Calculated properties

| Formula | Symmetry | Case | Method | Remark | Result |
|---|---|---|---|---|---|
| (110) tetragonal SnBe₂SiSb₄ surface | #82 | - | r²SCAN | may be polar | surface energy γ 0.73 J/m² |
| MgGeSi | Cmcm | - | r²SCAN | - | atomic volume 18.9 Å^3/atom |
| tetragonal Ni₈W | #139 | - | r²SCAN+rVV10 | - | atomic volume 10.8 Å^3/atom |
| monoclinic ZrO2 | P21/c | gap: HSE06, wavelength: 589, thickness: 500 | r²SCAN with independent particles and HSE06's gap, at 589 nm | - | refractive index at 589 nm (for photon energies below the direct gap) 2.152; double refraction at 589 nm (if that is longer than the direct-gap wavelength) 0.085 |
| tetragonal BeHgTe₂ | #122 | - | Boltzmann equation in r²SCAN | - | relative coherence contribution to the lattice thermal conductivity at room temperature (r2SCAN) 5.32 %; ratio of largest to smallest principal lattice thermal conductivity at room temperature from the phonon Boltzmann equation at the r²SCAN level 1.17; minimum over directions of the lattice thermal conductivity κ_l at room temperature from r2SCAN Boltzmann transport 1.47 W/m-K; mean fractional phonon linewidth ⟨Γ/ω⟩ at room temperature from r²SCAN 2.5 %; orientation-averaged phonon thermal conductivity at room temperature from r²SCAN Boltzmann transport calculations 1.63 W/m-K |
| ilmenite-type MgSnO3 | R-3 | - | HSE | - | calculated minimum direct band gap 4.77 eV |
| trigonal BiGeTe₃ | #162 | temperature: 600, bands: hse06, carriers: electrons, doping: 19 | strained cells' levels (r²SCAN, without spin-orbit coupling) | - | electron deformation potential 3.9 eV |
| tetragonal HgCu₂O₄ | #88 | - | r²SCAN | - | crystal density 8.38 g cm⁻³; ΔE vs. competing phases 0 meV/atom; atomization energy per atom 3.36 eV atom⁻¹ |
| orthorhombic In₂RhLa₅ | #55 | - | a learned potential, harmonic, on a structure that the potential relaxed and DFT didn't | - | lowest Γ-point optical phonon frequency from a machine-learned potential (negative if imaginary) 31 cm-1; MLIP highest zone-center phonon frequency without the non-analytical correction 130 cm-1; phonon ω_min over cell-doubling q (ML potential, < 0 if imaginary) -21 cm-1; MLIP minimum phonon frequency ω_min (negative if imaginary, otherwise 0) -21 cm-1; phonon ω_max (MLIP) 134 cm-1 |
| Mg3ZnTe4 | I-42m | - | r²SCAN | without LO-TO splitting | highest Γ-point phonon frequency 274 cm-1 |
| Mg3Bi2Te | C2/m | (021) surface | r²SCAN+rVV10 | perhaps lowered by a distortion | surface energy γ 0.35 J/m² |
| monoclinic SrAl₂O₄ (strontium aluminate) | #4 | - | r²SCAN | - | G 49 GPa; Young's modulus E 123 GPa |
| trigonal Ni₂NaO₃ | #164 | - | r²SCAN | the magnetic order is undecided | net spin moment 0.50 μB/atom |
| W2AlB2 | Cmmm | (111) surface | r²SCAN | - | surface energy γ 2.51 J/m² |
| V4W3Al | Im-3m | - | r²SCAN | - | crystal density 11.32 g cm⁻³; atomization energy per atom 5.93 eV atom⁻¹; total DOS at the Fermi energy 0.35 per eV per atom |
| β-Al₂Ca₃N₄ | - | - | r²SCAN | - | G 76 GPa; Young's modulus E 188 GPa |